When a Zn atom (bonded to 4 O; 3.42 Å from the defect) at an O vacancy holding one H (charge +1; as H on metal; the missing O was bonded to 2 In and 1 Zn; nearest metals In at 2.1 Å, In at 2.1 Å, Zn at 2.3 Å, Ga at 2.9 Å and Zn at 3.1 Å) in amorphous InGaZnO4 is calculated with HSE06 on r2SCAN geometries (remark: such values missed their lab check; a learned potential made the glass; the structure isn't a minimum in HSE06), the nuclear quadrupole coupling constant C_Q of ⁶⁷Zn is 17.5 MHz.
We ran r2SCAN+rVV10 on Ru(0001) with Ag on 1/4 of the lattice sites of the first layer (remark: the slab's magnetism may be an artefact; the added element's arrangement is assumed) and found that its electron work function is 5.05 eV.
When a shorted SrRuO3(001)/BaTiO3(001)/SrRuO3(001) MFM stack (tetragonal P4mm ferroelectric, RuO2 electrode termination) (17 cation planes thick, ending in BaO, cubic perovskite SrRuO3 strained to fit the film, abrupt single-domain model, with Pb in place of all the outermost cations at its top interface, at the top electrode) is calculated with r2SCAN+rVV10 (remark: this method missed its lab check; sensitive to spin; a band edge is near the Fermi level in r2SCAN+rVV10, so carriers may spill into the film; includes any change in the interface's bonding), the electron barrier change ΔΦn upon polarization switching (away from the electrode minus toward it) is 0.57 eV, the thick-film-scaled ΔΦB for electrons (P away from electrode − P toward electrode) is 0.87 eV and the effective screening length is 0.112 angstrom.
We ran DD-PBE0 on HSE06 geometries on the complex formed by Fe at an interstitial site and a B substitutional (Fe_i–B_Si) in elemental silicon-I (charge +1, spin 2, about Cs symmetry, nucleus: Si with 4 Si at 2.36 to 2.42 Å and 1 Fe at 2.74 Å, 2.74 Å from the atom with the most spin) (remark: the isotropic part lacks core polarization) and found that its isotropic hyperfine interaction with the ²⁹Si nucleus is -5.55 MHz and its anisotropic part b of the silicon-29 hyperfine interaction (where A∥ = a + 2b) is -1.04 MHz.
We ran LDA + Kubo-Greenwood on PBEsol geometries on silicon atoms randomly occupying scandium lattice sites in scandium monosilicide (space group Cmcm) (Sc-site fraction 12%, overall site fraction 6.2/100, no phonons, direction-averaged) (remark: not checked against measurements; many defects may have changed form on relaxing) and found that its residual electrical resistivity is 101 uOhm cm and its ρ_res/c (c = defect concentration) is 16 μΩ cm per % of sites.
We ran transition-state theory on ωB97M-V//r2SCAN+rVV10 on the reaction OH* + tBuCOOH → O2CtBu* + H2O (tBuCOOH = pivalic acid) on a-SiO2 slab with 4.1 surface OH per nm² (cell footprint 1.45 nm², gas pressure set to 10 Pa) (remark: r2SCAN+rVV10 missed its lab check on sticking probabilities; one patch of a glass that a learned potential made; the saddle covers only part of the step; the slab has a lower form) and found that its Arrhenius parameter Ea for the rate constant from the adsorbed state at 250 °C is 1.20 eV, its decadic logarithm of the rate coefficient in s⁻¹ for reaction out of the adsorbed state at 250 °C is 0.9, its log10 of the back-reaction rate constant in s⁻¹ at 250 °C is 7.0 and its log10 of the reaction probability per impingement at T = 250 °C is -6.2.
When perovskite SrZrO3 with 6 Ca for Sr in 8 formula units (one quasi-random cell, stress-free, space group P21/m, pseudocubic axes a ≤ b ≤ c, single domain at 0 K and fixed strain) is calculated with r2SCAN+rVV10 with PBEsol's Born charges and ε∞ (remark: not checked against measurements), the effective k value along a over ±1 MV/cm is 44.4, the ΔPa at E = 1 MV/cm is 3.84 μC cm⁻² and the energy storage density (ESD) for a field of 1 MV/cm parallel to a is 1.90 J/cm³.
When an O atom (bonded to 3 In and 1 Zn; to 3 In and 2 Zn without the defect; 2.62 Å from the defect) at an O vacancy (charge +2; the missing O was bonded to 3 In and 1 Zn; nearest metals In at 2.0 Å, In at 2.2 Å, In at 2.6 Å, Zn at 2.8 Å and Zn at 2.9 Å) in amorphous indium zinc oxide with an atomic In:Zn ratio of 1:3 is calculated with LAK on r2SCAN geometries (remark: such values missed their lab check; a learned potential made the glass; includes a lasting rearrangement of the glass), the ¹⁷O NMR quadrupolar coupling parameter C_Q is 5.19 MHz.
When CaZnPb (space group P63/mmc) (r2SCAN structure) is calculated with r2SCAN + Boltzmann transport with a constant relaxation time (remark: this method missed its lab check on Hall coefficients for a constant mean free path; the mean Hall coefficient's sign depends on the scattering that is assumed; so anisotropic that a polycrystal's value can lie far from the mean), the normal Hall coefficient at 295 K (low field along a, negative for n-type conduction) is 31.7 ×10⁻¹⁰ m³/C, the initial slope dρ_H/dB of the ordinary Hall resistivity at 295 K for B ∥ c (negative if electron-like) is 101 ×10⁻¹⁰ m³/C and the orientationally averaged weak-field ordinary Hall coefficient at 295 K is 54.7 ×10⁻¹⁰ m³/C.
We ran r2SCAN+rVV10 on a C atom (in C2H6Ga; bonded to 3 H and Ga, and to Ti of the surface; one of 2 alike) of reacted GaMe3 (split into C2H6Ga (on Si and Ti) and CH3 (on Si and Ti)) on TiSi2(001) (Strukturbericht C54, clean surface) (adsorbate coverage of 0.64 per nm²) (remark: the thin slab distorts; the surface is metastable, as it has a lower form; other products may be lower) and found that its distance from C to its nearest bonded H neighbour is 1.09 angstrom, its distance from C to its farthest bonded H neighbor is 1.11 angstrom, its length of the C–Ga bond is 2.01 angstrom, its length of the C-Ti bond to the substrate is 2.74 angstrom and its height relative to the topmost heavy atom of the surface before adsorption is 2.7 angstrom.
We ran HSE06 hybrid DFT on P21/c ZrO2 with 6.25% of the cations replaced by La and 3.12% by Mo (zero external stress, random alloy modelled by one Zr29La2MoO64 SQS) (remark: not checked against measurements) and found that its calculated electronic band gap (counting any defect levels) is 3.66 eV.
We ran B2GP-PLYP-D3(BJ)//ωB97X-D3(BJ) on gaseous RhFCl (name: chlorofluororhodium) (remark: not checked against measurements) and found that its ionisation energy (vertical) is 10.47 eV, its vertical EA is 2.87 eV, its adiabatic electron affinity Eea is 3.01 eV and its E(neutral) − E(anion) at the anion's equilibrium geometry is 3.28 eV.
We ran DD-RSH-CAM on O on As's site in cubic BAs (space group F-43m) (remark: this method missed its lab check on levels) and found that its E_ZPL (hole capture, initial charge -1) is 1.17 eV, its relaxation energy for hole capture in charge state -1 is 0.16 eV, its average phonon energy ⟨ħω⟩ for hole trapping at a defect of charge -1 is 42 meV, its lower bound on the HR factor for hole capture at charge -1 is 3.8, its classical barrier ΔEb for non-radiative hole capture in the -1 charge state is 1.58 eV and its emission peak energy for radiative hole capture in charge state -1 is 1.01 eV.
We ran scalar-relativistic r2SCAN on an isolated pair of neutral S and Rb atoms (lowest electronic state found, relative to the separate atoms) (remark: not checked against measurements) and found that its potential energy of interaction with the atoms 1.8 Å apart is 3.975 eV, its potential energy of interaction with the atoms 2 Å apart is 0.544 eV, its potential energy of interaction with the atoms 2.2 Å apart is -1.278 eV and its potential energy of interaction with the atoms 2.4 Å apart is -2.181 eV.
We ran r2SCAN+rVV10 on the reaction O-H* + (O)2Zr(NMe2)2* → (O)3Zr(NMe2)* + HNMe2 (later ligand exchange; following O-H* + Zr(NMe2)4 → O-Zr(NMe2)3* + HNMe2 and then O-H* + O-Zr(NMe2)3* → (O)2Zr(NMe2)2* + HNMe2; the grafted Zr is bonded to four O of the surface) on hydroxylated monoclinic ZrO2(-111) surface with a bridging OH density of 4.5 nm⁻² (surface supercell of 1.33 nm²) (remark: may be largely strain; the initial surface has a lower form) and found that its ΔE_ZPE of the reaction, with the products at infinite separation is -0.01 eV.
We ran PBE0-D3(BJ) on the gas-phase reaction RuCp(dmpd) → RuCp + dmpd (dmpd: 2,4-dimethylpentadienyl) and found that its shortest Ru–C bond distance to the departing ligand in the reactant is 2.146 angstrom, its max. Ru-C bond length, leaving ligand in reactant is 2.172 angstrom, its summed Wiberg-Mayer bond order to the departing ligand is 2.10, its net Bader charge on the leaving group in the reactant is -0.38 e and its vertical electronic dissociation energy (unrelaxed fragments) is 659 kJ mol⁻¹.
When CH2CHCH2 adsorbed on Si-terminated NiSi2(111) is calculated with r2SCAN+rVV10//rev-vdW-DF2 (remark: the same calculation in rev-vdW-DF2 missed its lab check), the formation energy relative to CH4(g) and H2(g) is 2.42 eV.
We ran harmonic transition-state theory on r2SCAN+rVV10//rev-vdW-DF2 on the surface reaction Al(CH2CHCH2)(CH3)_ads → Al(CH3)_ads + CH2CHCH2_ads at the Al/Ni-terminated (110) surface of NiAl (remark: the same calculation in rev-vdW-DF2 missed its lab check on barriers; no saddle was found on the path) and found that its log10 of the forward rate constant in s⁻¹ at 200 °C is 12.3, its log10 of the forward rate constant in s⁻¹ at 300 °C is 12.4, its log10 of the forward rate constant in s⁻¹ at 400 °C is 12.5 and its log₁₀(k_−1/s⁻¹), reverse step, per site with θ = 1 for each reacting adsorbate, T = 300 °C is 11.6.
We ran r2SCAN meta-GGA on a Ga atom (bonded to 4 O; 3.71 Å from the defect) at interstitial H (charge -1; as H on metal; nearest metals In at 1.9 Å, In at 1.9 Å, Zn at 3.5 Å, Zn at 3.5 Å and In at 3.6 Å) in amorphous indium gallium zinc oxide with an atomic ratio of In:Ga:Zn = 4:2:3 (remark: not checked against measurements; a learned potential made the glass; usually not the lowest form at this charge; includes a lasting rearrangement of the glass; without the cell's charged background, about 0.2 eV higher per unit of positive charge; with the core hole its sign may differ) and found that its initial-state Ga 1s core-level binding energy shift relative to the Ga average in the defect-free film is -0.10 eV and its initial-state Ga 1s core-level binding energy shift relative to the same atom in the defect-free structure is 0.01 eV.
We ran DD-RSH-CAM on W-site Cd (Cd_W) in 2H-tungsten disulphide (space group P63/mmc) and found that its maximum stable charge state, q_max is 0.00 e and its lower end of the stable charge-state range is -2 e.
We ran ωB97X-D3(BJ) on gaseous NS (name: nitrogen monosulfide) and found that its interatomic distance d(N-S) is 1.482 angstrom.
When polar orthorhombic (Pca2_1) Hf0.5Zr0.5O2, La on 6.25% of cation sites, Ti on 3.12% of cation sites, compensating O vacancies on 1.56% of O sites (zero external stress, random alloy modelled by one Zr15Hf14La2TiO63 SQS) is calculated with r2SCAN meta-GGA, the mean strain-clamped static permittivity, electronic plus ionic is 26.1, the static relative permittivity εr along the long axis a at constant strain is 22.5, the κ along b (static, fixed strain) is 27.5 and the static relative permittivity εr along the polar c-axis at constant strain is 28.4.
When the gas-phase dissociative electron attachment e⁻ + SnMe2(vinyl) → SnMe2 + C2H3⁻ is calculated with B2GP-PLYP-D3(BJ)//ωB97X-D3(BJ) (remark: not checked against measurements), the Eth (thermochemical, 0 K) is 1.40 eV.
We ran PBE0-D3(BJ)/SMD//B3LYP-D4 on the aqueous cleavage of the Ge-Ge bond of GeH(GeH3)2-GeH3 (a cluster model of germanium) by F⁻ (3 further explicit waters, etchant at 1 mol/L, direct path with no adduct) (remark: this method missed its lab check; the change with temperature is unreliable; ωB97M-V's barriers for Ge and SiGe are far above those from measured etch rates) and found that its log10(k_Eyring/s⁻¹) per bond at 80 °C with 1 mol/L etchant is -13.1.
We ran optB88-vdW//rev-vdW-DF2 on cleavage of hydrogen from surface-bound CH3CH, with CH3C and H both staying adsorbed, on Mo5Si3(110) terminated by silicon (remark: not checked against measurements) and found that its reaction energy at infinite separation of the adsorbed species is -0.31 eV.
When the second transition state in the aqueous cleavage of the Si-N bond of Si(NH2)2F-NHSiH3 (a cluster model of silicon nitride) by acid hydrolysis with H3O⁺ (no further explicit waters, etchant at 1 mol/L, associative path; at this point: H transfer) is calculated with ωB97M-V/SMD//B3LYP-D4, the WBI of the Si–N bond to the leaving group is 0.52, the IAO net charge q(Si) of the central atom is 1.89 e and the intrinsic atomic orbital (IAO) charge of the departing nitrogen is -1.09 e.
When the aqueous conversion of [Ce(SO4)2(H2O)5] (distorted capped square antiprismatic, singlet, ligand bound by 4 sulfuryl O) to [Ce(SO4)2(H2O)6] (capped square antiprismatic, singlet, ligand bound by 3 sulfuryl O) (balanced by liquid water; ligand, in any protonation state: sulfate) is calculated with r2SCAN-D4/SMD//B3LYP-D4 with no outer waters (remark: not checked against measurements), the ΔG°(25 °C) is 3.6 kJ mol⁻¹.
When an O atom (bonded to C and Ni; one of 4 alike) of gaseous bis(acetylacetonato)nickel (Ni(acac)2) (free molecule) is calculated with PBEsol ΔSCF on r2SCAN+rVV10 geometries (remark: its lab check passed, but lacked some of these elements), the O 1s binding energy (referenced to the vacuum level, calibrated to one measured line) is 537.21 eV and the ΔBE(O 1s) vs. gas-phase H2O (reference O bonded to 2 H) is -2.69 eV.
We ran HSE06 on r2SCAN+rVV10 geometries on a freestanding TiO2 thin film with (001) surfaces and 2 cation layers derived from the orthorhombic α-PbO2-type structure (Pbcn) (indexed with a = 4.5 Å, b = 5.5 Å, c = 4.9 Å, no adsorbates) (remark: not checked against measurements; the film left that phase as it relaxed, and what it became depends on the search; the k-mesh can miss a band edge) and found that its ionisation energy (mean of both faces) is 8.01 eV, its EA (average of both surfaces) is 3.95 eV and its calculated electronic band gap (counting any surface states) is 4.06 eV.
When a surface Al atom (bonded to F and 4 O, and to N of the adsorbate; 1.6 Å below the adsorbate-free surface's top heavy atom) beside intact adsorbed trisilylamine on non-crystalline Al2O3 carrying 7.2 fluorine atoms per nm² of surface (adsorbate coverage of 0.90 per nm²) is calculated with PBEsol ΔSCF on r2SCAN+rVV10 geometries (remark: its lab check passed, but had no case like this; one small patch, and a learned potential made the glass; the surface is metastable, as it has a lower form), the Al 2p3/2 binding energy shift relative to the substrate peak is 0.49 eV.
We ran DFT (PBEsol) on the band of the Ga-H stretch of GaH bonded to three N (9 modes per cell) on GaN(0001), with H on three in four of the top Ga atoms (simulation cell of 1.0 nm²) (remark: the slab has an unscreened polarization field) and found that its harmonic band position averaged over modes with intensities as weights is 1959 cm^-1.
When rutile TiO2 with 1 La for Ti and 1 Cl for O in 8 formula units (lowest arrangement found, stress-free, space group Imm2, the ideal rutile cell's axes a ≤ b) is calculated with DFT (PBEsol) (remark: the same calculation in r2SCAN+rVV10 missed its lab check; the cell is polar, so this may be a frozen ferroelectric's response; undoped rutile TiO2 comes out much too soft), the soft-mode frequency along the a axis is 71 cm^-1, the soft-mode frequency (E ∥ b) is 71 cm^-1, the soft phonon frequency for polarization along c is 155 cm^-1, the fractional soft-mode contribution to ε_ion along a is 0.31, the fractional soft-mode contribution to ε_ion along b is 0.31 and the Δε_soft/ε_ion along c is 0.11.